Compound & Space group & Functional & Result \\
\hline
YBi$_{2}$O$_{4}$F & P4/mmm & r2SCAN shifted to the HSE06 gap & static index of refraction (electronic only) 2.15; high-frequency dielectric constant 4.63; real refractive index (589 nm) 2.24; zero-frequency electronic birefringence Δn(0) 0.015; birefringence value (Δn) at λ = 589 nm 0.068; optical absorption edge at 1 μm⁻¹ (direct transitions only) 2.60 eV \\
Ni$_{8}$GaP$_{2}$ & P$\bar{1}$ & r²SCAN & plasma energy ħω_p 3.27 eV; rms electron group velocity at E$_{F}$ 2.76 ×10⁵ m/s; ρ$_{0λ}$ product 13.4 ×10⁻¹⁶ Ω m²; lowest Drude plasma frequency 2.64 eV; maximum plasma energy ħω_p 3.96 eV; ρλ along the most favorable axis 9.35 ×10⁻¹⁶ Ω m² \\
SrThAs$_{2}$ & R$\bar{3}$m & r2SCAN+rVV10 & nearest-neighbour Th–As distance 2.99 Å; nearest-neighbour Sr–As distance 3.18 Å \\
Fe$_{2}$RhPt$_{3}$ & Cmmm & r²SCAN & saturation magnetisation μ_0M_s 1.16 T; spin polarization ratio at the Fermi level -46 % \\
B$_2$CNdNi$_2$ & I4/mmm & r²SCAN & L* 75; colour parameter a* 0.00; b* (CIELAB color) -4; C* (CIELAB color) 4 \\
AuTiS$_{2}$ & R$\bar{3}$m & r²SCAN & average QTAIM atomic volume of Au 24.1 Å³; average QTAIM atomic volume of Ti 9.1 Å³; average QTAIM atomic volume of S 21.1 Å³ \\
CaLa$_{2}$Pt$_{9}$ & R$\bar{3}$m & r²SCAN & average Ca Bader charge 1.48 e; average La Bader charge 1.62 e; average Pt Bader charge -0.52 e \\
La2AgGa & P4/mmm & r²SCAN & absorption cross section per particle volume (C$_{abs}$/V) for a small sphere immersed in water, 400 to 700 nm 20 μm²/μm³; absorption cross section per particle volume (C$_{abs}$/V) for a small sphere immersed in water, 700 to 1350 nm 4.5 μm²/μm³ \\